First-principles data

carbon (C) [Fd-3m], substitutional Ti on the C site at the 30° Shockley partial dislocation, Burgers vector 1/6⟨112⟩, line along ⟨110⟩, glide plane (111), core structure: glide set, with its core atoms paired along the line, one defect per 10.1 Å of line | r²SCAN | dNN(Ti), bulk, q = 0: 1.80 Å | net charge on the titanium atom from Löwdin population analysis, for the bulk defect with total charge 0: 0.89 e | V_rel in bulk (charge state 0): 11.4 Å^3